Simulation summary

We ran r²SCAN+rVV10 on the reaction Si2H6(g) → SiH3* + SiH3* (dissociative adsorption) at two neighbouring atoms of a step's edge (bare C and bare C) on otherwise H-covered 4H-SiC(0001) with bilayer steps (2.62 nm² cell) and found that its ΔZPE of reaction (separated reactants → product) is 0.18 eV.

When the etch step *CoCl + *Cl → CoCl2(g) (the Co is an adatom, and takes Cl from the terrace) on (0001) surface of cobalt carrying 1.2 Cl per nm² on the terrace (0.84 nm^2 surface supercell) is calculated with r²SCAN+rVV10 (remark: the open-shell product is less sure), the zero-point energy correction to the reaction energy, products separated is -0.03 eV.

When the reaction SiH2(g) + H* → SiH3* (insertion in a surface bond) at a surface Ge atom next to Si on H-covered Si(001)-2×1 (2.36 nm² cell) is calculated with r²SCAN+rVV10 (remark: a structure isn't fully relaxed), the ΔZPE of reaction (separated reactants → product) is 0.16 eV.

When the etch step *Ga + *NH2 + HBr(g) → *Ga-Br + NH3(g) (HBr turning NH2 into NH3) on GaN(10-10) facet whose top Ga atoms each carry one NH2 and whose top N atoms each carry one H (supercell cross-section 0.99 nm²) is calculated with r²SCAN+rVV10, the ZPE(separated products) − ZPE(separated reactants) is 0.08 eV.

When the etch step COF2(g) → COF (on 1 O and 1 Ti) + F (on 1 Ti) (COF2 breaking its C-F bond) on bare tetragonal SrTiO3(001), TiO2-ended (1.21 nm² cell) is calculated with r²SCAN+rVV10, the ΔZPE of reaction (separated reactants → product) is 0.08 eV.

When the reaction O-Hf(NEtMe)3* + O → O-Hf(NEtMe)2(NMeCHMe)* + OH (hydrogen abstraction by a radical; following O-H* + Hf(NEtMe)4 → O-Hf(NEtMe)3* + HNEtMe; the grafted Hf is bonded to two O of the surface) on hydroxylated m-HfO2(-111) with 2.3 terminal and 2.3 bridging OH groups per nm² (periodic surface cell, 1.31 nm²) is calculated with r²SCAN+rVV10, the change in zero-point energy from the separated reactants to the separated products is -0.14 eV.

When the reaction SiH3(g) + Cl* → SiH3Cl(g) (abstraction by a radical) at a surface Ge atom on chlorine-passivated germanium (001) surface with 2×1 periodicity (periodic surface cell, 2.56 nm²) is calculated with r²SCAN+rVV10, the change in zero-point energy from the separated reactants to the separated products is 0.10 eV.

When the reaction Mo(CO)6 → Mo(CO)5* + CO* (dissociative adsorption) on unpassivated Mo(110) surface (periodic surface cell, 1.12 nm²) is calculated with r²SCAN+rVV10, the ΔZPE of reaction (separated reactants → product) is -0.10 eV.

We ran r²SCAN+rVV10 on the reaction SiH2Cl* → SiH2* + Cl* (decomposition of an adsorbed fragment; the group's Cl moves to a surface Si atom that is three or more bonds from its site, and its Si atom bonds to a surface Si atom that is two bonds from its site) at the two atoms of one dimer (Si-SiH2Cl and Si-Cl) on otherwise clean Si(001) surface in its 2×1 reconstruction under −3.0% in-plane strain (periodic surface cell, 2.22 nm²) (remark: a state with two lone dangling bonds may have a lower, spin-polarized form) and found that its ZPE contribution to the reaction energy ΔE is 0.01 eV.

When the reaction Zn-O + HF → Zn-F + H-O of one molecule with one Zn-O bond in amorphous InGaZnO4 (at one 2.08 Å bond picked as typical, with the attacked Zn bonded to 5 O, and the leaving O to 3 Zn and 1 In at angles of 86°, 110° and 116° to the bond) is calculated with r²SCAN+rVV10 (remark: a learned potential made the glass; other bonds change too; the molecule falls apart with no barrier), the ZPE correction to the reaction energy (from the gas-phase molecule and pristine glass) is 0.10 eV.

When the etch step (*O)2SiF2 + H(g) → (*O)SiHF2 + *O• (H• breaking the Si-O back bond, from the Si side; once the site has reacted with 1 HF) on α-cristobalite SiO2(101) with 4.9 F atoms per nm² (1.63 nm^2 surface supercell) is calculated with r²SCAN+rVV10 (remark: other bonds change too), the ΔZPE of reaction (separated reactants → product) is 0.22 eV.

When the ligand transfer F* + TiCl4 → Cl* + TiFCl3, which hands Cl to a top Ga atom (originally bonded to 5 F) on GaF3(01-12) at its fivefold site (2.01 nm² cell) is calculated with r²SCAN+rVV10 (remark: the ligand ends on another atom), the ΔE_ZPE for the reaction, from isolated reactants to isolated products is 0.00 eV.